{"compound": "clean MgO(100) slab", "system": "surface Mg atom (bonded to 5 O; level with the surface's top heavy atom; one of 16 alike)", "method": "r2SCAN ΔSCF on r2SCAN+rVV10 geometries", "Mg 2p3/2 CLS relative to the substrate component [eV]": 0.73, "Mg 2p3/2 BE shift from the substrate line (initial-state part only) [eV]": 0.47, "relaxation contribution to the Mg 2p3/2 chemical shift with respect to the substrate peak [eV]": 0.26}
{"compound": "bare NiSi (010) substrate (Pnma axes, b < a, c)", "system": "Mg atom (bonded to 5 C, and to 2 Ni and Si of the surface) of intact adsorbed MgCp2, 0.89 nm⁻² coverage", "method": "r2SCAN ΔSCF on r2SCAN+rVV10 geometries", "remark": "not checked against measurements; the thin slab distorts; the surface is metastable, as it has a lower form; partly dissociated, with a bond stretched by over 18%; at best metastable, as a reacted form is lower", "core-level Mg 2p3/2 binding-energy shift (relative to Mg bonded to 10 C in gaseous MgCp2, after adding the adsorbate-free surface's work function) [eV]": -1.44, "initial-state part of the Mg 2p3/2 shift (relative to Mg bonded to 10 C in gaseous MgCp2, after adding the adsorbate-free surface's work function) [eV]": 1.14, "final-state (screening) part of the Mg 2p3/2 shift (relative to Mg bonded to 10 C in gaseous MgCp2, after adding the adsorbate-free surface's work function) [eV]": -2.58}
{"compound": "SiO2 (amorphous, 4.1 surface OH per nm²)", "system": "Mg atom (bonded to 4 O of the surface) of the adsorbed product of the step O-H* + O-Mg(C5H5)* → (O)2Mg* + CpH (earlier: MgCp2 binds at O-H and loses Cp as CpH), 0.69 nm⁻² coverage", "method": "PBEsol ΔSCF on r2SCAN+rVV10 geometries", "remark": "not checked against measurements; one small patch, and a learned potential made the glass; the surface is metastable, as it has a lower form; the product may have lower forms", "core-level Mg 2p3/2 binding-energy shift (relative to Mg bonded to 10 C in gaseous MgCp2) [eV]": 1.19}
{"compound": "bare Si(100), with buckled dimers (p(2×2))", "system": "Mg atom (bonded to 4 C, and to 2 Si of the surface) of intact adsorbed MgCp2, coverage 0.85 per nm²", "method": "PBEsol ΔSCF on r2SCAN+rVV10 geometries", "remark": "not checked against measurements; partly dissociated, with a bond stretched by over 18%", "core-level Mg 2p3/2 binding-energy shift (relative to Mg bonded to 10 C in gaseous MgCp2) [eV]": -0.69}